optB88-vdW//rev-vdW-DF2 predicts that the reaction O3* → O2* + O* on Ru(0001) precovered with 2.0 CH2CHCHCH2 per nm² (1.02 nm² cell) (remark: the same calculation in rev-vdW-DF2 missed its lab check on clean surfaces' barriers; an adsorbed state may be short-lived; no saddle, as the path falls straight to the products; a reactant or product has no intact minimum; further bonds break past the saddle) has a proposed-path E_max relative to infinitely separated product adsorbates of 2.91 eV.
rev-vdW-DF2 predicts that a 2-atom Ru cluster adsorbed on Si(111) whose top Si atoms each carry one CH3 (minimum-energy configuration found, non-reacted with the surface) (remark: the same calculation in r2SCAN+rVV10 missed its lab check; an atom lies within the surface; the lowest form lies wholly beneath the top layer; the flat form isn't level) has an E/atom above the bulk metal of 1.58 eV and a binding energy per atom relative to free atoms (positive = bound) of 5.58 eV.
rev-vdW-DF2 gives the reaction Ru(EtCp)2* → Ru(cyclo[C(CHCH3)CHCHCHCH])(EtCp)* + H* on Al-terminated RuAl(100) precovered with 1.2 (EtCp) per nm² (1.61 nm² surface supercell) (remark: this method missed its lab check on clean surfaces' barriers; the layer rearranges into a higher form than its reference, and a lower one may exist; the search may have missed a lower arrangement of the layer) a forward activation barrier from the adsorbed reactant of 1.51 eV, a TS energy vs. gas-phase reactant of 0.65 eV and a change in transition-state energy from the clean surface, with both energies relative to the gas of 0.21 eV.
PBEsol on HSE06 geometries predicts that P on Ge's site next to Y on Ge's site in alpha-quartz GeO2 (P3121) (charge +1, spin 1/2, about C1 symmetry, nucleus: Ge with 4 O at 1.74 Å, 3.68 Å from the atom with the most spin) (remark: a lower, rearranged state exists; the isotropic part lacks core polarization) has a ⁷³Ge isotropic HF parameter a of 1.00 MHz and a ⁷³Ge anisotropic hf coupling A_aniso (A∥ = A_iso + 2A_aniso) of -0.06 MHz.
r²SCAN+rVV10 predicts that a wurtzite AlN(0001) thin film sandwiched between HfN(110) electrodes under short-circuit conditions (8 cation planes thick, rock-salt HfN strained to fit the film, abrupt single-domain model, at the interface that the polarization points toward) (remark: not checked against measurements; the film reconstructed here) has a density of atomic contacts across the interface between film-side Al and electrode-side N of 4.8 per nm², a minimum Al(film)–N(electrode) interatomic distance d_min of 1.92 Å, an average Al(film)–N(electrode) bond length of 1.97 Å, a density of atomic contacts across the interface between film-side N and electrode-side Hf of 4.8 per nm², a minimum N(film)–Hf(electrode) interatomic distance d_min of 2.31 Å and an average N(film)–Hf(electrode) bond length of 2.61 Å.
ωB97M-V/C-PCM//B3LYP-D4 predicts that the acid (H3O⁺) hydrolysis of the Ge–O bond of the Ge silicate cluster model GeF3–OSi(OH)3 in water (explicit solvation by 3 further H2O, 1 mol dm⁻³ etchant, by an associative mechanism) (remark: this method missed its lab check) has a ΔG‡(TS4) vs. separated reactants, Ge-O breaks, 2 H transfers, 25 °C of 34.3 kJ/mol and a G_rel of the product complex (25 °C, reference: infinitely separated reactants) of 10.3 kJ/mol.
G0W0@ωB97X-D3(BJ)//ωB97X-D3(BJ) predicts that gaseous Mo(CF3)Cl5 (name: pentachloro(trifluoromethyl)molybdenum) (remark: not checked against measurements) has a binding energy of occupied level 13 counted down from the HOMO, degenerate levels counted once of 15.3 eV, a binding energy of occupied level 14 counted down from the HOMO, degenerate levels counted once of 15.6 eV, a binding energy of occupied level 15 counted down from the HOMO, degenerate levels counted once of 16.4 eV, a binding energy of occupied level 16 counted down from the HOMO, degenerate levels counted once of 17.3 eV, a binding energy of occupied level 17 counted down from the HOMO, degenerate levels counted once of 19.7 eV and a binding energy of occupied level 18 counted down from the HOMO, degenerate levels counted once of 20.7 eV.
DFT-PBEsol predicts that the band of the O-H stretch of weakly hydrogen-bonded OH bonded to Ga and W (one mode per cell) at the reacting site after the step O-WF5* + H2O → O-WF4(OH)* + HF (earlier: WF6 binds at O-H and loses F as HF) on amorphous InGaZnO4 with 6.9 OH per nm² (1.2 nm² cell) (remark: such values missed their lab check in r2SCAN+rVV10; one small patch, and a learned potential made the glass; the product may have lower forms) has a vibrational frequency in the harmonic approximation of 3530 cm-1.
harmonic transition-state theory on RPBE//rev-vdW-DF2 gives loss of the cyclo-CCHCHCHCH ligand from Mo(cyclo-CCHCHCHCH)(CH2CHCH2)(CO)2* to the Mo(110) surface, leaving Mo(CH2CHCH2)(CO)2* (remark: an adsorbate's ring lies on the surface, and has nearly left its metal) a decadic logarithm of the forward rate coefficient in s⁻¹ at 200 °C of 8.8, a decadic logarithm of the forward rate coefficient in s⁻¹ at 300 °C of 9.5 and a decadic logarithm of the forward rate coefficient in s⁻¹ at 400 °C of 10.0.
PBEsol on HSE06 geometries predicts that a Zr–S defect pair (ZrAl–SN) in wurtzite aluminum nitride (charge 0, spin 1, about C3v symmetry, nucleus: Al with 4 N at 1.83 to 1.91 Å, 3.2 Å from the atom with the most spin, mean of 6 alike) (remark: the sign means little, as η is near 1) has an aluminum-27 nuclear quadrupole coupling eQV_zz/h of -3.60 MHz.
rev-vdW-DF2 gives the reaction Cu(dmap)2* + H* → Cu(dmap)* + Hdmap* on Al-terminated θ-CuAl2(001) precovered with 16.4 H per nm² (1.83 nm² cell, Hdmap: 1-dimethylamino-2-propanol, dmap: 1-dimethylamino-2-propoxide) (remark: the barrier may be far too high, as the path may not begin at the reactant's lowest pose; the surface itself rearranges; the layer rearranges into a higher form than its reference, and a lower one may exist; may include a further rebuilding of the surface) a r(Cu···O) of the scissile bond in the transition structure of 3.07 Å, an O-H bond length in the transition state (forming bond) of 1.20 Å, a magnitude of the TS imaginary frequency with the slab atoms held fixed of 1091 cm-1, a net Bader charge of the adsorbate at the transition state of -1.44 e and a ZPE correction to the forward barrier of -0.06 eV.
rev-vdW-DF2//r²SCAN+rVV10 gives the reaction PH3(g) → PH2* + H* (dissociative adsorption; PH2 goes to the Ga atom and H to the As atom) at two bonded surface atoms (bare Ga and bare As) on adsorbate-free GaAs(110) at an in-plane lattice strain of +1.5% (surface cell area 1.39 nm²) (remark: not checked against measurements) an adsorption energy before reaction, E(adsorbed) − E(separated) of -0.66 eV and a reaction energy with the separated reactants as the zero of energy, to the product of -0.44 eV.